Calculated properties

r2SCAN on r2SCAN+rVV10 geometries predicts that a B atom (in BCl3HHfO2; bonded to 2 O, and to O of the surface) of the adsorbed product of the step B-O-H* + HfCl4 → B-O-HfCl3* + HCl (earlier: BCl3 binds at O-H and loses Cl as HCl, then H2O replaces the grafted group's Cl with OH, releasing HCl (twice)) on α-cristobalite SiO₂(101) surface with 4.9 single silanol groups per nm² (coverage 0.61 per nm²) (remark: the product may have lower forms) has a Bader charge on B in the ground state of 2.37 e, a B Bader charge (core-hole state, incl. hole charge) of 2.13 e and a Bader electron gain ΔN of the adsorbate in response to core ionization (overestimates the transferred charge) of 0.43.
r²SCAN gives an O atom (bonded to 2 In and 1 Zn; 3.50 Å from the defect) at interstitial H (charge -1; as a hydroxyl; nearest metals Zn at 2.7 Å, In at 2.8 Å, In at 2.8 Å, In at 2.8 Å and Zn at 2.9 Å) in amorphous indium gallium zinc oxide with an atomic ratio of In:Ga:Zn = 5:1:3 (remark: not checked against measurements; a learned potential made the glass; it may ionize in a larger cell; metals trap two of the electrons, and in HSE06 such forms are almost never as stable as charge +1; includes a lasting rearrangement of the glass; without the cell's charged background, about 0.2 eV higher per unit of positive charge; with the core hole its sign may differ) an O 1s XPS binding energy shift (initial-state approximation) referenced to the mean of all O sites in the defect-free film of -0.39 eV and an initial-state O 1s core-level shift (CLS) from the same atom's binding energy in the pristine structure of -0.02 eV.
PBE0-D3(BJ)//ωB97X-D3(BJ) predicts that the electron-attachment-induced cleavage of vapor-phase GaOF into neutral GaF and the atomic oxygen anion (remark: not checked against measurements) has a 0 K thermochemical limit for the reaction of 1.33 eV.
r2SCAN + transition-state theory with r2SCAN vibrations gives Ni₅Al₃ in Cmmm, #65 (stoichiometric crystal, with the a axis shorter than b) (remark: this method missed its lab check on diffusion in compounds; a lower path may exist) a local Arrhenius slope at 300 °C, as an activation energy, of the net-transport (not tracer) diffusivity of Ni in the b direction of 2.51 eV, a log10 of the mass-transport (non-tracer) diffusion coefficient of Ni along the b axis in cm²/s at 100 °C of -35.4, a log10 of the mass-transport (non-tracer) diffusion coefficient of Ni along the b axis in cm²/s at 300 °C of -23.6, a log10 of the mass-transport (non-tracer) diffusion coefficient of Ni along the b axis in cm²/s at 400 °C of -20.3, a pre-exponential factor of the net-transport (non-tracer) diffusion coefficient of Ni along the b axis of 0.03 cm²/s and a b-axis diffusion activation volume of Ni for net transport, not tracer diffusion of 0.77 atomic volumes.
r2SCAN+rVV10 predicts that wurtzite AlN with Ca on 16.7% of the cation sites and Ti on 16.7% of the cation sites ((0001) film at +1% biaxial strain, one quasi-random Al32Ca8Ti8N48 cell) (remark: not checked against measurements) has a static dielectric tensor component ε_11 = ε_22 at constant strain (3 ∥ c) of 10.35 and a static dielectric tensor component ε_33 at fixed strain of 12.86.
optB88-vdW//rev-vdW-DF2 gives the reaction Co(CO)3(NO)* → Co(CO)3* + NO* on Si-terminated CoSi2(111) precovered with 3.6 CO per nm² (1.12 nm² cell) (remark: the same calculation in rev-vdW-DF2 missed its lab check on clean surfaces' barriers; the path may rise further; only an estimate, as no saddle converged) an E_TS − E_IS, with the adsorbed reactant as initial state of 0.77 eV and a transition-state energy referenced to the vapour-phase reactant of 0.15 eV.
HSE06-D3(BJ)//r2SCAN+rVV10 predicts that the ligand transfer F* + GeCl4 → Cl* + GeFCl3, which hands Cl to a top Zr atom (originally bonded to 5 F and 3 O) on fluorinated monoclinic ZrO2(-111), with 18.0 F per nm² (1.33 nm² cell) (remark: r2SCAN+rVV10 missed its lab check on barriers; a higher saddle may lie on the way; the starting site has a lower form; the surface is metastable, as it has a lower form) has a barrier height measured from the adsorbed state of 0.91 eV, an energy of the transition state relative to the isolated reactants of 0.30 eV, an E_a,rev (from the adsorbed products) of 0.11 eV and an effective barrier including desorption, defined as the largest rise from any state to a later state of 1.06 eV.
HSE06-D3(BJ)//r2SCAN+rVV10 gives the reaction SiH2Cl2(g) + H* → SiH2Cl* + HCl(g) (exchange with a surface group; the two bonds swap partners) at a surface Si atom on H-covered (0001) surface of 4H-SiC (0.98 nm² cell) (remark: not checked against measurements) a ΔE‡ (from the adsorbed state) of 2.88 eV, an apparent activation energy (TS relative to the separated reactants) of 2.56 eV, an activation energy of the reverse reaction starting from the adsorbed products of 1.96 eV and an energetic span of the reaction path, desorption included (largest rise from any state to a later one) of 2.88 eV.
PBE0-D3(BJ) predicts that gaseous SbCl2(OH) has a μ of 1.46 D, a HOMO eigenvalue of -8.61 eV, a computed HOMO-LUMO separation of 6.91 eV, a ZPE correction to the electronic energy of 40.7 kJ mol⁻¹, a standard molar entropy S°_m(298 K) of 345 J/(mol K) and a calculated harmonic wavenumber of the strongest IR absorption band of 645 cm-1.
harmonic transition-state theory on r2SCAN+rVV10//rev-vdW-DF2 predicts that the reaction RuCp2* → Ru(Cp)* + (Cp)* on Ru(0001) precovered with 7.5 NH per nm² (1.59 nm² cell) (remark: the same calculation in rev-vdW-DF2 missed its lab check on clean surfaces' barriers; the barrier may be too high, as the path starts above the reactants' lowest state; DFT didn't follow the whole path; may be too fast, as any rise to the separated fragments isn't counted) has a lg(k_fwd/s⁻¹) at 200 °C of -6.5, a lg(k_fwd/s⁻¹) at 300 °C of -3.2, a lg(k_fwd/s⁻¹) at 400 °C of -0.9 and a log10 γ (reaction probability per gas-phase collision with the surface, no blocking by the layer, 300 °C) of -11.0.
BEEF-vdW on rev-vdW-DF2 geometries predicts that an ordered monolayer of the thiol C4H10S (R-SH → RS* + ½ H2, R = butyl) on bare Mo(110) surface (4.77 molecules per nm², 1 per cell) (remark: this kind of calculation missed its lab check; such changes were mostly too negative) has a work function change upon coating of -2.08 eV.
ωB97M-V/C-PCM//B3LYP-D4 with no outer waters predicts that the aqueous equilibrium [Ni(H2O)6]²⁺ + C6H5N3 ⇌ [Ni(C6H5N3)(H2O)5]²⁺ + H2O (ligand, in any protonation state: benzotriazole) (remark: the same calculation in ωB97M-V/SMD missed its lab check) has a log10 K_assoc at T = 25 °C of 2.3.
HSE06-D3(BJ)//r2SCAN+rVV10 gives the reaction SiH4(g) + Cl* → H* + SiH3Cl(g) (exchange with a surface group; the two bonds swap partners) at a surface Ge atom on Ge(111)-Cl surface (1.25 nm² cell) (remark: not checked against measurements) a ΔE‡ (from the adsorbed state) of 1.76 eV, an apparent activation energy (TS relative to the separated reactants) of 1.58 eV, an activation energy of the reverse reaction starting from the adsorbed products of 2.11 eV and an energetic span of the reaction path, desorption included (largest rise from any state to a later one) of 1.76 eV.
transition-state theory on rev-vdW-DF2//r2SCAN+rVV10 predicts that the reaction O-[C3H9Si]* + Mo(NtBu)2(NMe2)2 → O-Mo(NtBu)2(NMe2)* + [C3H9Si]NMe2 (Mo(NtBu)2(NMe2)2 = bis(tert-butylimido)bis(dimethylamido)molybdenum) at a full inhibitor layer of (dimethylamino)trimethylsilane (bound by SiMe3(NMe2) + H* → SiC3H9* + C2H7N; 2.7 per nm²), less one molecule per cell, on a-Al₂O₃ (7.2 OH/nm²) (1.11 nm² cell, gas at 10 Pa) (remark: not checked against measurements; crowded by its periodic images; one patch of a glass that a learned potential made; the slab has a lower form; with estimated vibrations) has a log10 of the site-normalised net rate (s⁻¹) at 150 °C, parallel reactions not considered of -15.6, a log10 of the site-normalised net rate (s⁻¹) at 250 °C, parallel reactions not considered of -13.7 and a log10 of the site-normalised net rate (s⁻¹) at 350 °C, parallel reactions not considered of -12.4.
r2SCAN+rVV10//rev-vdW-DF2 predicts that the ring species cyclo[CCH₂CHCHCHCHCHCH] adsorbed on Si-terminated PtSi(011), axes ordered b < a < c (remark: the same calculation in rev-vdW-DF2 missed its lab check) has a ΔE_f [CH₄(g)/H₂(g) reference] of 8.83 eV.
optB88-vdW//rev-vdW-DF2 predicts that the (201) surface of CuAl in C2/m, #12 (outer planes as cut: Cu2/Cu/AlCu/Al at depths of 0.0/0.1/0.7/0.8 Å, axes: 12.1 × 4.1 × 6.9 Å) (remark: not checked against measurements) has a specific surface energy (at mid-range chemical potentials) of 1.79 J/m2.
optB88-vdW//rev-vdW-DF2 predicts that BCl₃ adsorbed on the W (110) facet (remark: the same calculation in rev-vdW-DF2 missed its lab check on binding energies) has a harmonic Gibbs free energy of adsorption at 10 Pa and 200 °C of -0.75 eV, a harmonic Gibbs free energy of adsorption at 10 Pa and 300 °C of -0.49 eV and a harmonic Gibbs free energy of adsorption at 10 Pa and 400 °C of -0.24 eV.
transition-state theory on rev-vdW-DF2//r2SCAN+rVV10 gives the reaction Mo(PhEt)2 → Mo(PhEt)* + PhEt* (Mo(PhEt)2 = bis(ethylbenzene)molybdenum) at a full inhibitor layer of trimethoxy(propyl)silane (bound by Si(nPr)(OMe)3 → SiC5H13O2* + CH3O*; 1.7 per nm²) on bare TiN(100) slab (1.78 nm² cell, gas at 10 Pa) (remark: not checked against measurements; from a constrained structure, not a true saddle; the final products' energy is unknown; with estimated vibrations) a log10 of the site-normalised net rate (s⁻¹) at 150 °C, parallel reactions not considered of -53.2, a log10 of the site-normalised net rate (s⁻¹) at 250 °C, parallel reactions not considered of -43.4 and a log10 of the site-normalised net rate (s⁻¹) at 350 °C, parallel reactions not considered of -36.7.
PBE0-D3(BJ)//ωB97X-D3(BJ) gives the reaction RhOBr₂(g) + e⁻ → RhOBr⁺(g) + Br(g) + 2e⁻ (remark: not checked against measurements; a ground state's spin is unsure) a 0 K thermochemical limit for the reaction of 12.10 eV.
rev-vdW-DF2//r2SCAN+rVV10 gives the etch step (*Ge)SiF3 + *Ge-F → *Ge + *Ge + SiF4(g) (SiF4 leaving, with a neighbour's F; once the site has reacted with 2 F2) on Si₀.₅Ge₀.₅(100) (2×1) reconstruction with one F on each atom of the dimers (at a site where one Si atom starts bonded to F at 1.56, F at 1.59, F at 1.59, Ge at 2.36 Å, 1.22 nm² cell) (remark: not checked against measurements; one random arrangement of the alloy) a ΔE to the adsorbed final state, prior to desorption of -1.01 eV.
HSE06 on r2SCAN geometries gives an In atom (neighbours O at 2.10, 2.16, 2.20, 2.21, 2.35 and 2.52 Å; nearest metal Zn at 3.12 Å; 4.36 Å from the defect) at an O vacancy (charge +1; the missing O was bonded to 1 In and 3 Zn; nearest metals Zn at 1.9 Å, Zn at 2.0 Å, Zn at 2.4 Å, In at 2.6 Å and Zn at 3.1 Å) in amorphous InZnO_x (In/Zn = 1/3) (remark: a learned potential made the glass; it may ionize in a larger cell; this form is never the stable one in HSE06) a s-orbital spin population in the atom's PAW sphere of 0.004 electrons, a p-orbital spin population in the atom's PAW sphere of 0.000 electrons and a d-orbital spin population in the atom's PAW sphere of 0.000 electrons.
HSE06 predicts that the H–vacancy complex (Hᵢ–V_As) in GaAs (charge -1, spin 1/2, about C1 symmetry, nucleus: Ga with 4 As at 2.45 to 2.46 Å, 4.13 Å from the atom with the most spin) (remark: this charge is never the stable one; the isotropic part lacks core polarization) has a smallest-magnitude principal value of the ⁶⁹Ga hyperfine tensor of 130 MHz, a ⁶⁹Ga principal hyperfine coupling constant (second largest in magnitude) of 132 MHz and a principal value of A(⁶⁹Ga) with the greatest magnitude of 150 MHz.
transition-state theory on r2SCAN+rVV10 predicts that the reaction N-H* + HfCl4 → N-HfCl3* + HCl at a full inhibitor layer of acetylacetone (enol) (bound by Hacac + NH2* → C5H7O2* + NH3; 3.4 per nm²) on a-Si₃N₄ with 4.3 NH₂/nm² and 4.3 NH/nm² (1.16 nm² cell, gas at 10 Pa) (remark: not checked against measurements; an unconfirmed saddle; its edge-sharing tetrahedra may be unusually reactive; one patch of a glass that a learned potential made; the slab has a lower form; with estimated vibrations) has an E_a(from adsorbed state, 250 °C) in the Arrhenius rate law of 3.07 eV, a log10 A (s⁻¹), reaction from the adsorbed state, 250 °C of 13.1, a base-10 logarithm of the unimolecular rate constant from the adsorbed state in s⁻¹ at 250 °C of -16.5 and a log10 of the reactive sticking coefficient at 250 °C of -21.1.
ωB97X-D3(BJ) predicts that gaseous Se(SiMe3)Cl (name: chloro(trimethylsilyl)selenium) has a Hirshfeld charge on Se of -0.03 e, a Hirshfeld charge on the trimethylsilyl ligand of 0.14 e and a Hirshfeld charge on Cl of -0.10 e.